Task: estimate the ωB97X-D3(BJ) result for gaseous BH2(OtBu)⁺ (doublet, cation of: (tert-butoxy)borane).
Answer: B-H distance (center to ligand) 1.222 Å, B-O distance 1.286 Å, H-B-H angle 117 degrees, smallest H-B-O angle 121 degrees and largest H-B-O angle 122 degrees

Q: What does ωB97X-D3(BJ) give for gaseous BH2(NHtBu) (name: (tert-butylamino)borane)?
A: The B-H distance (center to ligand) is 1.198 Å, the B-N distance is 1.388 Å, the H-B-H angle is 121 degrees, the smallest H-B-N angle is 117 degrees and the largest H-B-N angle is 122 degrees.